Calculations on the Ti–vacancy complex (Ti(Si)–Vac(N)) in beta-silicon nitride (No. 176) (charge -3, spin 1, on the N site with 3 Si at a mean 1.74 Å, about Cs symmetry, nucleus: Ti with 3 N at 2.02 to 2.11 Å and 2 Si at 2.48 Å, part of the defect and with the most spin) with DD-PBE0 on HSE06 geometries (remark: transition-metal guests' couplings missed their lab check; the ground state is unsure; the orbital term is left out, and may be large) yield an axial ⁴⁷Ti hyperfine coupling b (A∥ = a + 2b) of -4.67 MHz.
Calculations on a H interstitial defect in rutile (titanium dioxide) (charge 0, spin 1/2, about C1 symmetry, nucleus: Ti with 6 O at 1.88 to 2.02 Å, 2.83 Å from the atom with the most spin) with DD-PBE0 on HSE06 geometries (remark: hardly checked against measurements for such a metal; the orbital term is left out, and may be large) yield an axial ⁴⁷Ti hyperfine coupling b (A∥ = a + 2b) of -2.28 MHz.
Calculations on Ti on Hf's site next to a vacancy of O in monoclinic HfO2 (P21/c) (charge -1, spin 1/2, on the O site with 3 Hf at a mean 2.08 Å, about C1 symmetry, nucleus: Ti with 6 O at 2.04 to 2.41 Å, part of the defect and with the most spin) with HSE (remark: transition-metal guests' couplings missed their lab check; the orbital term is left out, and may be large) yield an axial ⁴⁷Ti hyperfine coupling b (A∥ = a + 2b) of 15.2 MHz.
Calculations on a Ti interstitial defect in 4H-silicon carbide (No. 186) (4H polytype, charge +2, spin 1, about C3v symmetry, nucleus: Ti with 6 C at 2.09 to 2.34 Å and 6 Si at 2.22 to 2.53 Å, part of the defect and with the most spin) with DD-PBE0 on HSE06 geometries (remark: transition-metal guests' couplings missed their lab check; the orbital term is left out, and may be large) yield an axial ⁴⁷Ti hyperfine coupling b (A∥ = a + 2b) of 3.42 MHz.